Computed values

We ran DFT-PBEsol on an In substitutional on Mg (site 2 of 2) in Mg2CdZn3Te6 (P1) (sublattice concentration 1/4) and found that its ΔE_sub is 1.8 eV.
When a Cd substitutional on Al (next to 6 Ca and 3 Mg) in CaMgAl (P-62m) (sublattice concentration 1/9) is calculated with PET-OMat-S (machine-learned potential), the ΔE_sub is -0.4 eV.
We ran r2SCAN+SOC on a La substitutional on Ba in Ba4Ca5 (I4/mmm) (sublattice concentration 1/12) (remark: doubtful: it includes the strain energy of another functional's geometry) and found that its ΔE_sub is 0.5 eV.
When a Si substitutional on As (next to 2 Ga and 2 In) in InGa3PAs3 (P1) (sublattice concentration 1/12) is calculated with DFT-r2SCAN, the ΔE_sub is 1.7 eV.
When a Zn substitutional on Bi in Fr2AgBiCl6 (Fm-3m) (sublattice concentration 1/4) is calculated with PET-MAD-S 1.6+D3(BJ) (machine-learned potential), the ΔE_sub is -1.4 eV.
We ran PET-MAD-S 1.6 (machine-learned potential) on a Ca substitutional on Sr (12-fold site) in Sr3Zn2Sn2 (C2/m) (sublattice concentration 1/15) and found that its ΔE_sub is 0.2 eV.
When a Bi substitutional on Se in IrPS3Se (P-1) (sublattice concentration 1/6) is calculated with HSE06+D3(BJ), the ΔE_sub is 1.9 eV.
When Ga substituting for Au in Au2Cu (I4/mmm) (1 in 18) is calculated with DFT-PBEsol, the ΔE_sub is -0.3 eV.
We ran DFT-HSE06 on an O substitutional on P in LaNiP (P63/mmc) (sublattice concentration 1/12) and found that its ΔE_sub is 0.4 eV.
When a Pt substitutional on Ru in MgRu2Ge2 (P4/mbm) (sublattice concentration 1/12) is calculated with r2SCAN+rVV10, the ΔE_sub is 0.0 eV.
We ran DFT-PBEsol on a Ge substitutional on Bi (site 1 of 2) in Ba2Bi2O7 (Imma) (sublattice concentration 1/8) and found that its ΔE_sub is -0.3 eV.
We ran DFT-PBEsol on a Na substitutional on Ta in tantalum disilicide (TaSi2) (P3212) (sublattice concentration 1/9) and found that its ΔE_sub is 3.9 eV.